WMoSSe3 (space group P3m1), neutral Mo vacancy defect, 24-atom cell, from the pure elements
functional: PET-MAD-S 1.6 (machine-learned potential)
remark: doubtful: it includes the strain energy of another functional's geometry
E_form: 4.8 eV

Ti8C5 (space group R-3m), neutral C vacancy defect (site 1 of 3), 26-atom cell, Ti-rich
functional: PBEsol
E_form: 0.8 eV

SnZnSe2 (space group R3m), neutral Sn vacancy defect, 28-atom cell, from the pure elements
functional: PBE+D3(BJ)
E_form: 1.8 eV

LiTi2O4 (space group I4_1/amd), neutral Li vacancy defect, 28-atom cell, from the pure elements
functional: PBEsol
E_form: 2.4 eV

HfTaC2 (space group R-3m), neutral Hf vacancy defect, 28-atom cell, from the pure elements
functional: PET-MAD-S 1.6 (machine-learned potential)
E_form: 6.2 eV

Li2NiW2O8 (space group P-1), neutral W vacancy defect, 26-atom cell, from the pure elements
functional: revPBE
remark: doubtful: it includes the strain energy of another functional's geometry
E_form: 13.3 eV

Sb4SeTe5 (space group P1), neutral Sb on the Te site (site 1 of 5), 30-atom cell, from the pure elements
functional: LDA
remark: doubtful: it includes the strain energy of another functional's geometry
E_form: 0.4 eV

hafnium zirconate (space group I4_1/a), neutral O vacancy defect, 24-atom cell, from the pure elements
functional: PBE
E_form: 5.9 eV

YSc2AlN4 (space group P2/m), neutral N vacancy defect (next to 1 Al, 3 Sc and 2 Y), 32-atom cell, from the pure elements
functional: r2SCAN
E_form: 3.9 eV

K2TaNbO6 (space group Fm-3m), neutral K vacancy defect, 40-atom cell, from the pure elements
functional: r2SCAN
E_form: 4.8 eV

MgCd3Zn2Te6 (space group P3m1), neutral Te vacancy defect (site 6 of 6), 36-atom cell, from the pure elements
functional: r2SCAN
remark: doubtful: it includes the strain energy of another functional's geometry
E_form: 3.1 eV

Ge2Si3C3Sn2 (space group Cm), neutral Sn vacancy (4-fold site), 30-atom cell, from the pure elements
functional: PBE
remark: doubtful: it includes the strain energy of another functional's geometry
E_form: 5.0 eV

GeSi5N8 (space group Pm), neutral Si vacancy defect (site 4 of 5), 28-atom cell, from the pure elements
functional: optB88-vdW
remark: doubtful: it includes the strain energy of another functional's geometry
E_form: 11.3 eV

rock-salt zirconium(III) nitride, neutral N vacancy defect, 54-atom cell, N-rich
functional: LDA
remark: doubtful: it includes the strain energy of another functional's geometry
E_form: 4.5 eV

nickel trialuminide (space group Cmmm), neutral Ni vacancy defect, 48-atom cell, Ni-rich
functional: PET-OMat-S (machine-learned potential)
E_form: 1.4 eV

BiSbSeTe2, neutral Sb vacancy defect in a sheet, 20-atom cell, from the pure elements
functional: PBE
remark: doubtful: the cell, or its vacuum, may be too small for this result
E_form: 1.6 eV